DFT results

Formula & Symmetry & Case & Functional & Remark & Area fraction of {001} facets in the Wulff shape [%] \\
\hline
Li2SrRuSi & P4/nmm & - & r²SCAN & - & 63 \\
tetragonal Sr$_{5}$Pb$_{3}$F & No. 140 & - & r²SCAN & - & 0.0 \\
tetragonal Cs$_{3}$SiF$_{7}$ & No. 127 & face: (0 0 1) & r2SCAN+rVV10 & - & 2 \\
NdSc4BiSb4 & I4/m & face: (0 0 1) & r²SCAN & - & 37 \\
triclinic Ca$_{4}$Ni$_{3}$O$_{8}$(O$_{2}$)$_{2}$ & No. 2 & face: (0 0 1) & r2SCAN+U+rVV10 & - & 11 \\
tetragonal CuMg$_{4}$O$_{5}$ & No. 87 & face: (0 0 1) & r2SCAN+rVV10 & - & 30 \\
tetragonal Li$_{2}$TiTaAl$_{4}$ & No. 123 & face: (0 0 1) & r²SCAN & - & 23 \\
Ag2NdCa2 & P4/mbm & face: (0 0 1) & r²SCAN & - & 10 \\
Pt5Hg2Al & P4/mmm & face: (0 0 1) & r²SCAN & with most of the surface rearranged & 17 \\